DFT results

Mg-Pd-Sn compound Mg$_{4}$Pd$_{2}$Sn$_{5}$ (P2/m), neutral Mg-site vacancy (next to 4 Pd), 33-atom cell / MS1 / average DOS within approximately ±0.4 eV of the Fermi level: 0.381 states/eV per atom
Nb-V-Pt compound Nb$_{3}$V$_{3}$Pt$_{2}$ (R32), (10$\bar{1}$0) slab, 6.1 Å film / HSE06 / calculated E$_{gap}$: 0.00 eV
Ru-Ir-Cu-Al compound Ru$_{2}$IrCuAl$_{2}$ (P4/mmm), (101) slab, 8.4 Å film / PBEsol / E$_{vac}$ − E$_{F}$: 4.34 eV
Rh-Pt-Pd compound RhPt$_{2}$Pd$_{8}$ (C2/m), (001) slab, 11.8 Å film / PBEsol / average DOS within approximately ±0.2 eV of the Fermi level: 2.024 states/eV per atom
Sc-Ga compound Sc$_{3}$Ga (Pm$\bar{3}$m) / WC / average DOS within approximately ±0.2 eV of the Fermi level: 1.616 states/eV per atom / Fermi-surface average of v$_{F}$: 1.959 10⁵ m/s
Ta5Nb2Ni6 (R-3m), (10-11) surface, 8.3 Å film / HISS / E$_{vac}$ − E$_{F}$: 4.31 eV
Hf4Zr4MoW3Ir4 (P-43m) / r2SCAN+SOC / average DOS within approximately ±0.4 eV of the Fermi level: 0.752 states/eV per atom / E$_{mix}$ (ref. HfZrMoIr and HfZrWIr, both F$\bar{4}$3m): 0.589 meV/atom
RbVCl6 (C2/m) / HSE06 / calculated minimum direct band gap: 1.949 eV